DFT results

DLPNO-CCSD(T)/CBS//B3LYP-D4 plus ωB97M-V/SMD solvation with no outer waters predicts that the stepwise complex formation reaction [Pt(H₂O)₄]²⁺ + Cl⁻ ⇌ [PtCl(H₂O)₃]⁺ + H₂O in aqueous medium (remark: the same calculation in ωB97M-V/SMD missed its lab check; the method's mean absolute error on like measurements is 9.5 log units) has a base-10 logarithm of the binding constant K at 25 °C of 19.4.
optB88-vdW//r2SCAN+rVV10 predicts that GeCl4 adsorbed on p(2×2) asymmetric-dimer structure of clean Ge(100) (slab cell with a surface area of 1.28 nm²) (remark: not checked against measurements) has a ΔE_ads for the molecularly adsorbed state (negative = stable) of -0.56 eV.
CCSD(T)//ωB97X-D3(BJ) predicts that the gas-phase dissociative electron attachment e⁻ + Se2 → Se⁻ + Se (parent molecule: diselenium) (remark: not checked against measurements) has a thermodynamic threshold energy at 0 K of 1.24 eV.
ωB97M-V//ωB97X-D3(BJ) predicts that gaseous Zr(OEt) (name: ethoxozirconium) has a weight of Zr-centered 5s orbitals in the vertical-ionization hole orbital of 87 %, a weight of Zr-centered 4d orbitals in the vertical-ionization hole orbital of 9 %, a fraction of the orbital vacated by vertical ionization not spanned by the occupied free-atom shells of 4 % and a root-mean-square orbital radius r_rms of the electron removed by vertical ionization of 2.1 Å.
HSE06 on r2SCAN+rVV10 geometries predicts that non-polar orthorhombic (Pbcn) HfO2 with Sn on 18.8% of the cation sites (stress-free, one quasi-random Hf26Sn6O64 cell) (remark: not checked against measurements) has a theoretical band gap (counting any defect levels) of 5.7 eV.
DD-RSH-CAM predicts that Br on C's site in C [Fd-3m] has an emission FWHM at 300 K for hole capture in charge state 0 of 0.53 eV.
a collision-limit estimate on CCSD(T)//PBE0-D3(BJ) predicts that the gas-phase reaction Cu(acac)(OH2) → Cu(acac) + H2O (acac: acetylacetonato) (remark: not checked against measurements) has a log10 of an upper bound on the high-pressure rate constant in s⁻¹ at 200 °C of 8.9, a log10 of an upper bound on the high-pressure rate constant in s⁻¹ at 300 °C of 10.2 and a log10 of an upper bound on the high-pressure rate constant in s⁻¹ at 400 °C of 11.1.
rev-vdW-DF2 gives Si₂Cl₆(ads) on Si-terminated TiSi₂(111), C54 phase (remark: this method missed its lab check on binding energies) a harmonic ΔG_ads at 200 °C, 10 Pa of 0.82 eV, a harmonic ΔG_ads at 300 °C, 10 Pa of 1.08 eV and a harmonic ΔG_ads at 400 °C, 10 Pa of 1.34 eV.
r2SCAN+rVV10 predicts that O-deficient orthorhombic Pca2_1 Hf₀.₅Zr₀.₅O₂ with uncompensated vacancies on 1.56% of the O sites (one Hf₁₆Zr₁₆O₆₃ quasi-random supercell as a single-domain (111) film, equibiaxial strain of +2%, Voigt axes set with 1 on the long axis and 3 on the polarization vector counted from the fluorite structure) has a clamped-ion piezoelectric coefficient e33 of 0.64 C m⁻², an internal-strain contribution to the piezoelectric constant e33 of -2.25 C m⁻² and a clamped-ion elastic modulus C33 of 414 GPa.
PBEsol (partly with r2SCAN force constants) + T-matrix and Boltzmann transport gives an In-for-Al substitution (InAl) in zinc-blende AlAs [F4̄3m] (neutral point defects, number density 1·10²⁰ cm⁻³) (remark: the same calculation in r2SCAN missed its lab check) a decrease in the lattice contribution to the thermal conductivity at 300 K of 53 % and a thermal resistivity increment ΔW (300 K) of 16 m K/kW.
harmonic transition-state theory on RPBE//rev-vdW-DF2 predicts that splitting of chemisorbed CHC into adsorbed C2 and a hydrogen adatom on Si-terminated CoSi₂(111) has a decadic logarithm of the forward rate coefficient in s⁻¹ at 200 °C of -0.8, a decadic logarithm of the forward rate coefficient in s⁻¹ at 300 °C of 1.7, a decadic logarithm of the forward rate coefficient in s⁻¹ at 400 °C of 3.4 and a log10 of the backward rate constant in site⁻¹ s⁻¹ at 300 °C and unit coverages of 5.2.
scalar-relativistic r2SCAN predicts that a neutral Ti atom interacting with a neutral Y atom in vacuum (lowest-energy spin-unrestricted solution found) has a 2M_S at R = 1.2 Å of 3, a 2M_S at R = 1.3 Å of 3, a 2M_S at R = 1.4 Å of 3, a 2M_S at R = 1.5 Å of 1, a 2M_S at R = 1.6 Å of 1 and a 2M_S at R = 1.8 Å of 1.
DD-PBE0 gives a substitutional nitrogen impurity (N_O) in amorphous In-Ga-Zn-O of composition In:Ga:Zn = 3:1:2 (EF at CBM, vs. ½N₂ and ½O₂, original O-site coordination: 1 Ga (1.95 Å) + 3 In (2.08, 2.19, 2.27 Å)) (remark: a learned potential made the glass; not checked against measurements, and a related check on crystals missed; a single hole may be bound too weakly; one site in one model) an E_form, charge state 0 of 4.57 eV.
HSE06//r2SCAN+rVV10 predicts that amorphous Al2O3 with 7.2 OH per nm² (remark: one small patch, and a learned potential made the glass; the surface is metastable, as it has a lower form; a thin slab's edges, which may be those of its other face) has an E_VBM vs. vacuum level of -7.60 eV and a CBM energy relative to vacuum of -1.92 eV.
one-shot HSE06 on r2SCAN+rVV10 orbitals and geometries predicts that a free-standing (101) film of 8 cation layers cut from polar orthorhombic (Pca21) ZrO2 (polar axis c, at +1.5% biaxial strain, with 1 × (OH⁻ added on the positive face and H⁺ added on the negative face) per 38 Å² cell) (remark: not checked against measurements) has a surface energy γ (mean of both faces, relative to the equally strained crystal and free H2O at 0 K) of 1.1 J m-2, an energy relative to the bulk monoclinic (P21/c) phase without strain and free H2O at 0 K of 416.3 meV per cation, an energy of the equally strained parent crystal relative to the unstrained bulk monoclinic (P21/c) phase of 81.5 meV per cation and a reaction energy relative to the bare film per pair of charges added to the surfaces, with uptake of H₂O (negative if favorable) of -2.794 eV.
rev-vdW-DF2 with spin-orbit coupling predicts that a 5-layer stack of WSe2 in AbA CaC AcA CaC AcA stacking (bottom-up stacking notation, uppercase anions) (remark: not checked against measurements) has an energy of the conduction band bottom at 0.56 of the Γ-to-K line with the top-side vacuum level set to zero of -4.091 eV, a fraction of the CBM probability density in layer 1 from the bottom of 10 %, a fraction of the CBM probability density in layer 2 from the bottom of 31 %, a fraction of the CBM probability density in layer 3 from the bottom of 22 %, a fraction of the CBM probability density in layer 4 from the bottom of 30 % and a fraction of the CBM probability density in layer 5 from the bottom of 7 %.